Simulation summary

| formula | case | functional | remark | result |
|---|---|---|---|---|
| amorphous SiO2 with a surface OH density of 4.1 nm⁻² | etch step (*O)3Si(OH) + H2O(g) + H2O(g) → (*O)2Si(OH)2 + *OH + H2O(g) (H2O breaking the Si-O back bond, with a second H2O as the proton's relay), reacting Si initially has O nearest neighbors at 1.60, 1.63, 1.64 and 1.64 Å and loses its bond to the one at 1.64 Å, 1.45 nm² cell | r2SCAN+rVV10 | one patch of a glass that a learned potential made; one site of one small amorphous model; the surface is metastable, as it has a lower form | length of the newly formed Si–O bond in the product 1.63 Å; length of the newly formed O–H bond in the product 0.97 Å |
| H-terminated Si(100)-(2×1), one H per dimer atom | etch step (*Si)2(*SiH)Si(OH) + H2O2(g) → (*Si)2Si(OH)2 + *SiH(OH) (H2O2 breaking the Si-Si dimer bond), 1.18 nm^2 surface supercell | r2SCAN+rVV10 | - | length of the new Si-O bond in the product (shorter of two) 1.63 Å; length of the new Si-O bond in the product (longer of two) 1.68 Å |
| amorphous Al2O3 with 7.2 OH/nm² | reaction O-H* + Si2H6 → O-SiH3* + SiH4, simulation cell cross-section 1.11 nm² | r2SCAN+rVV10 | one patch of a glass that a learned potential made; other bonds change too; the slab has a lower form | length of the new Si-O bond in the product 1.61 Å |
| hydroxylated monoclinic HfO2(-111) with 2.3×10¹⁴ cm⁻² terminal and 2.3×10¹⁴ cm⁻² bridging OH groups | reaction O-H* + SiCl4 → O-SiCl3* + HCl (first ligand exchange), periodic surface cell, 1.31 nm² | r2SCAN+rVV10 | - | Si-O bond length of the newly formed bond in the product 1.80 Å |
| (0001) surface of β-Si3N4 with 6.0 OH and 6.0 NH groups per square nanometre | reaction OH* + EtOH → OEt* + H2O (EtOH = ethanol), simulation cell cross-section 1.50 nm² | r2SCAN+rVV10 | the slab has a lower form | length of the new Si-O bond in the product 1.64 Å |